Calculated properties

Cu2CoTi3S8 (space group R-3m) | DFT (r2SCAN) | average Bader volume of Cu: 13.2 Å3 | average Bader volume of Co: 9.9 Å3 | average Bader volume of Ti: 8.9 Å3 | average Bader volume of S: 22.3 Å3
monoclinic Mg<sub>3</sub>Zn<sub>2</sub>As<sub>4</sub> (magnesium zinc arsenide) (space group No. 12) | DFT (r2SCAN) | average Bader volume of Mg: 6.8 Å3 | average Bader volume of Zn: 15.1 Å3 | average Bader volume of As: 32.3 Å3
tetragonal intermetallic TaNbAl<sub>6</sub> (space group No. 123) | DFT (r2SCAN) | average Bader volume of Ta: 24.0 Å3 | average Bader volume of Nb: 20.9 Å3 | average Bader volume of Al: 13.4 Å3
Sc2Zn3Ge (space group Fmmm) | DFT (r2SCAN) | average Bader volume of Sc: 11.9 Å3 | average Bader volume of Zn: 18.3 Å3 | average Bader volume of Ge: 23.8 Å3
hexagonal Mn<sub>4</sub>CuAlC<sub>2</sub> (manganese copper aluminum carbide) (space group No. 187) | DFT (r2SCAN) | average Bader volume of Mn: 10.5 Å3 | average Bader volume of Cu: 14.9 Å3 | average Bader volume of Al: 13.6 Å3 | average Bader volume of C: 9.2 Å3
monoclinic La<sub>3</sub>Zn<sub>4</sub>Ge<sub>2</sub> (lanthanum zinc germanide) (space group No. 12) | DFT (r2SCAN) | average Bader volume of La: 23.7 Å3 | average Bader volume of Zn: 20.6 Å3 | average Bader volume of Ge: 27.9 Å3
rhombohedral intermetallic Ti<sub>2</sub>Cr<sub>3</sub>Mn (space group No. 166) | DFT (r2SCAN) | average Bader volume of Ti: 10.4 Å3 | average Bader volume of Cr: 14.3 Å3 | average Bader volume of Mn: 15.2 Å3
orthorhombic MgPd<sub>5</sub>Si<sub>2</sub> (magnesium palladium silicide) (space group No. 71) | DFT (r2SCAN) | average Bader volume of Mg: 7.0 Å3 | average Bader volume of Pd: 19.4 Å3 | average Bader volume of Si: 10.9 Å3
monoclinic C<sub>5</sub>H<sub>4</sub>IN<sub>2</sub>O<sub>2</sub>Rh (space group No. 14) | r²SCAN+rVV10 | average Bader volume of Rh: 18.6 Å3 | average Bader volume of C: 11.0 Å3 | average Bader volume of O: 19.5 Å3 | average Bader volume of N: 11.8 Å3 | average Bader volume of H: 5.7 Å3 | average Bader volume of I: 47.4 Å3
Zr2(PO4)2(SO4) (space group Cc) | DFT (r2SCAN) | average Bader volume of Zr: 10.1 Å3 | average Bader volume of P: 2.8 Å3 | average Bader volume of S: 3.4 Å3 | average Bader volume of O: 17.1 Å3
cubic Mn<sub>3</sub>InC (manganese indium carbide) (space group No. 221) | DFT (r2SCAN) | average Bader volume of Mn: 11.9 Å3 | average Bader volume of In: 21.2 Å3 | average Bader volume of C: 11.3 Å3
Hf6PdSb2 (space group P-62m) | DFT (r2SCAN) | average Bader volume of Hf: 17.8 Å3 | average Bader volume of Pd: 24.5 Å3 | average Bader volume of Sb: 29.4 Å3
NdAuSn (space group P63/mmc) | DFT (r2SCAN) | average Bader volume of Nd: 21.3 Å3 | average Bader volume of Au: 27.8 Å3 | average Bader volume of Sn: 27.5 Å3
orthorhombic BaSr<sub>2</sub>SnCl<sub>8</sub> (barium strontium tin chloride) (space group No. 47) | r²SCAN+rVV10 | average Bader volume of Ba: 25.7 Å3 | average Bader volume of Sr: 18.8 Å3 | average Bader volume of Sn: 22.2 Å3 | average Bader volume of Cl: 31.3 Å3
tetragonal MgPd<sub>4</sub>Sb<sub>2</sub> (magnesium palladium antimonide) (space group No. 123) | DFT (r2SCAN) | average Bader volume of Mg: 5.4 Å3 | average Bader volume of Pd: 20.3 Å3 | average Bader volume of Sb: 20.4 Å3
La2Ni4Ga3Al (space group P-4m2) | DFT (r2SCAN) | average Bader volume of La: 21.2 Å3 | average Bader volume of Ni: 17.6 Å3 | average Bader volume of Ga: 16.7 Å3 | average Bader volume of Al: 10.9 Å3